formula; symmetry; case; method; remark; result; experiment
In6PSb5; C222; -; PET-MAD-S 1.6 (machine-learned potential); -; bulk modulus 46 GPa; -
V2C; P-31m; -; AM05; -; heat of formation -0.54 eV/atom; V2C (phase not stated): formation enthalpy -147.28 kJ/mol (298 K)
Cd2Cs2Po2S; C2/m; +1% [001] uniaxial strain; DFT-HSE06; without LO-TO splitting; highest phonon wavenumber at q = 0 (without LO–TO splitting) 310 1/cm; -
Co4Hf3V; Im-3m; -; DFT-r2SCAN; -; heat of formation -0.33 eV/atom; -
ordered In0.75Ga0.25Sb0.25As0.75; Amm2; -; DFT-HSE06; -; calculated minimum direct band gap 0.375 eV; -
F6SbTl; R-3; -; SevenNet-l3i5 (machine-learned potential); -; min. optical phonon freq. at Γ (imag. as negative) 39.51 1/cm; -
AgBaS2TeY; Cmcm; -; r²SCAN+D3(BJ)-ATM; -; calculated Eg 1.17 eV; -
L12 Ag3In; -; -0.5% [111] uniaxial strain; DFT-PBEsol; doubtful: the k-mesh, or the interpolation on it, may be too coarse; min. optical phonon freq. at Γ (imag. as negative) 97.14 1/cm; -
Mg3O5Sr2; Immm; +0.8% [001] uniaxial strain; HISS; -; calculated Eg 4.21 eV; -
GeRhY2; Amm2; -; DFT-PBEsol; -; mean atomic volume 21.5 A^3/atom; -
ordered In0.5Al0.25Ga0.25S; I-42m; -; DFT-r2SCAN; without LO-TO splitting; highest phonon wavenumber at q = 0 (without LO–TO splitting) 458 1/cm; -
Cl2CrO2Sr2; I4/mmm; -; r²SCAN+rVV10; not the ground state; "hole effective mass mh* harmonically averaged over directions 1.769 m_e; max. atomic spin moment ms 3.157 μ_B"; -